Calculated properties

1. TiTe4, slab cut parallel to the (110) plane, approximately 14 Å thick, with S on the outermost Te sites: vdW-DF2 electron work function 5.08 eV
2. LaIrRhSb2 (space group P4/nmm, No. 129): DFT (r2SCAN) average DOS within approximately ±0.2 eV of the Fermi level 0.720 states/eV per atom
3. MnNiCu2 (space group I4/mmm, No. 139): DFT (r2SCAN) (remark: doubtful: it includes the strain energy of another functional's geometry) enthalpy of formation -0.08 eV atom⁻¹
4. TaVSe5 (space group Pmn2_1, No. 31): r2SCAN+D3(BJ) enthalpy of formation -0.46 eV atom⁻¹
5. α-Si3N4 (space group P31c), Mn substituting for Si (site 1 of 2), 1 in 24: DFT (r2SCAN) M_tot per cell 3 μB, maximum local spin moment 2.522 μB
6. WAlO4 (space group C2/m), Zr substituting for Al, 1 in 6: DFT (r2SCAN) (remark: doubtful: the cell's symmetry or starting geometry may have kept it from a lower structure) substitution energy 0.65 eV
7. Ca3Pd2As4 (space group C2/m, No. 12), neutral calcium vacancy defect (Vac_Ca) (site 1 of 2), 36 atoms per supercell: DFT (r2SCAN) (remark: doubtful) average DOS within approximately ±0.4 eV of the Fermi level 0.374 states/eV per atom
8. Cu3AsS4 (space group Pmn2_1, No. 31), substitutional lead on the copper site (Pb_Cu) (site 1 of 2), 1/12 substitution: BEEF-vdW (remark: doubtful: it includes the strain energy of another functional's geometry) substitution energy 0.50 eV
9. LaIrAl2(001) surface (space group Cmcm, No. 63), slab thickness = 14.6 Å: EV93 electron work function 3.46 eV
10. BaAu2InBi(100) surface (space group I-4m2, No. 119), slab thickness = 4.7 Å: HISS+SOC (remark: doubtful: it includes the strain energy of another functional's geometry) γ_surf 0.55 J/m^2
11. lanthanum oxide bromide (LaOBr), slab cut parallel to the (101) plane, approximately 14 Å thick, with Sb on the outermost La sites: hybrid DFT (HSE06) ionization potential 6.60 eV
12. AuCu2Sn4, slab cut parallel to the (0001) plane, approximately 9 Å thick, indexed in the ordered unit cell, with Bi on the outermost Sn sites: LDA+SOC average DOS within approximately ±0.2 eV of the Fermi level 0.419 states/eV per atom